Calculated properties

crystal & space group & system & theory & remark & result \\
\hline
Si5CGe4 & R3m & - & PBE & - & DOS near E$_{F}$ (about ±0.4 eV) 0.086 states/eV per atom \\
Fe2PtNi9 & Cmmm & Al substituting for Ni (site 4 of 4), 5.56% Al & PBEsol & - & DOS near E$_{F}$ (about ±0.4 eV) 1.075 states/eV per atom; spin polarization near the Fermi level -44.56 %; net spin magnetisation per cell 20.73 μB; maximum atom-resolved spin moment 2.748 μB \\
TiPBr & Pmmn, no. 59 & Nb-on-Ti substitution (Nb$_\text{Ti}$), on 1 of 8 sublattice sites & vdW-DF-cx & doubtful: the average over energy may be far from the value at the Fermi level itself, and can even change the other way & DOS near E$_{F}$ (about ±0.4 eV) 0.287 states/eV per atom \\
W$_{3}$GeSi$_{5}$ & Fmm2, no. 42 & neutral vacancy on the Si sublattice (V$_\text{Si}$) (next to 3 Ge, 2 Si and 5 W), 27-atom supercell & PBE & - & DOS near E$_{F}$ (about ±0.4 eV) 0.345 states/eV per atom \\
VNbS$_{4}$ & Cmmm, no. 65 & - & PBE & - & DOS near E$_{F}$ (about ±0.4 eV) 0.657 states/eV per atom \\
BaSr & Pm-3m & - & PBE & - & DOS near E$_{F}$ (about ±0.4 eV) 1.519 states/eV per atom \\
CoNi3Si8 & Cmmm & Mn substituting for Ni (site 1 of 2), 1 in 6 & r2SCAN & - & DOS near E$_{F}$ (about ±0.4 eV) 0.228 states/eV per atom \\
HfZrAs$_{3}$Se & Cmm2, no. 35 & biaxially strained by +3% in the ordered crystal's own (110) plane & PBE & - & DOS near E$_{F}$ (about ±0.4 eV) 0.222 states/eV per atom \\
Zr2Mo2S7Br & P3m1 & middle pair & vdW-DF-C09 & doubtful & DOS near E$_{F}$ (about ±0.4 eV) 0.368 states/eV per atom \\
WVS₂Se₂ & No. 156 & S-site P (next to 3 V), 25% P & PBEsol & - & DOS near E$_{F}$ (about ±0.4 eV) 0.352 states/eV per atom; spin polarization near the Fermi level -8.98 %; net spin magnetisation per cell 0.751 μB; maximum atom-resolved spin moment 0.680 μB \\
SnGeSi & P3m1, no. 156 & Tl-on-Sn substitution (Tl$_\text{Sn}$) (next to 4 Ge), on 1 of 8 sublattice sites & rSCAN & - & DOS near E$_{F}$ (about ±0.4 eV) 0.125 states/eV per atom \\
BeGeAs$_{2}$ & R3m, no. 160 & Ga-on-Ge substitution (Ga$_\text{Ge}$), on 1 of 7 sublattice sites & r2SCAN+D3(BJ) & - & DOS near E$_{F}$ (about ±0.4 eV) 0.124 states/eV per atom \\
AgPt$_{3}$Au$_{2}$ & C2, no. 5 & Li-on-Pt substitution (Li$_\text{Pt}$) (site 2 of 3), 16.7% Li-doped & PBEsol & - & DOS near E$_{F}$ (about ±0.4 eV) 0.635 states/eV per atom \\
marcasite FeTe$_{2}$ & Pnnm, no. 58 & - & rSCAN & - & DOS near E$_{F}$ (about ±0.4 eV) 0.120 states/eV per atom \\
TiFeB$_{2}$ & Pmn2$_{1}$, no. 31 & neutral vacancy on the B sublattice (V$_\text{B}$) (9-fold site), 32-atom supercell & PBE & not the ground state & DOS near E$_{F}$ (about ±0.4 eV) 0.590 states/eV per atom; spin polarization near the Fermi level -1.83 %; net spin magnetisation per cell 9.053 μB; maximum atom-resolved spin moment 1.333 μB \\
Hf$_{5}$VC$_{2}$N$_{4}$ & Cm, no. 8 & Zr-on-Hf substitution (Zr$_\text{Hf}$) (site 3 of 5), on 1 of 15 sublattice sites & PBEsol & - & DOS near E$_{F}$ (about ±0.4 eV) 0.299 states/eV per atom; spin polarization near the Fermi level 2.61 % \\
HfZrAl6 & Cmcm & - & r2SCAN & doubtful & DOS near E$_{F}$ (about ±0.4 eV) 0.233 states/eV per atom \\
KPb & P4/mmm & - & PBE & - & DOS near E$_{F}$ (about ±0.4 eV) 0.783 states/eV per atom \\
α-MnTe & P6$_{3}$/mmc, no. 194 & (11-20) face, thickness t = 6.3 Å & PBE & not the ground state & DOS near E$_{F}$ (about ±0.4 eV) 0.669 states/eV per atom; spin polarization near the Fermi level -6.12 %; maximum atom-resolved spin moment 3.993 μB \\
SrSi2 & R-3m & neutral Sr vacancy, 36-atom cell & PBEsol & - & DOS near E$_{F}$ (about ±0.4 eV) 0.221 states/eV per atom \\
ordered Ta$_{0.5}$Nb$_{0.5}$N & P-6m2, no. 187 & neutral vacancy on the Ta sublattice (V$_\text{Ta}$), 32-atom supercell & PBEsol & - & DOS near E$_{F}$ (about ±0.4 eV) 0.247 states/eV per atom \\
TiIrO$_{4}$ & Pmmm, no. 47 & - & LAK & - & DOS near E$_{F}$ (about ±0.4 eV) 0.235 states/eV per atom \\
orthorhombic NiGe & Pnma, no. 62 & - & LDA & - & DOS near E$_{F}$ (about ±0.4 eV) 0.340 states/eV per atom \\
GdY5 & Amm2 & - & vdW-DF-cx+U & - & DOS near E$_{F}$ (about ±0.4 eV) 1.581 states/eV per atom; spin polarization near the Fermi level -0.53 %; maximum atom-resolved spin moment 7.093 μB \\
Si$_{13}$C$_{3}$ & Pm, no. 6 & - & LDA & - & DOS near E$_{F}$ (about ±0.4 eV) 0.118 states/eV per atom \\
Ti2SSe3 & P3m1 & As substituting for Se (site 2 of 3), 1 in 12 & PBE+D3(BJ) & - & DOS near E$_{F}$ (about ±0.4 eV) 0.352 states/eV per atom \\
HfTi3Si4 & Pm & - & PBEsol & - & DOS near E$_{F}$ (about ±0.4 eV) 0.381 states/eV per atom \\
VNiSi & F-43m, no. 216 & - & PBEsol & doubtful & DOS near E$_{F}$ (about ±0.4 eV) 1.001 states/eV per atom; spin polarization near the Fermi level 62.54 % \\
trigonal BaSi2 & P-3m1 & neutral Si interstitial, 54-atom cell & r2SCAN+D4 & - & DOS near E$_{F}$ (about ±0.4 eV) 0.321 states/eV per atom \\
Ca$_{3}$ZnCu$_{2}$O$_{6}$ & P2/m, no. 10 & - & PBE & - & DOS near E$_{F}$ (about ±0.4 eV) 0.147 states/eV per atom \\
CuO & P4$_{2}$/mmc, no. 131 & N-on-O substitution (N$_\text{O}$), on 1 of 16 sublattice sites & r2SCAN & - & DOS near E$_{F}$ (about ±0.4 eV) 0.536 states/eV per atom \\
PbSi$_{4}$CGe$_{4}$ & Imm2, no. 44 & - & LDA & doubtful & DOS near E$_{F}$ (about ±0.4 eV) 0.143 states/eV per atom \\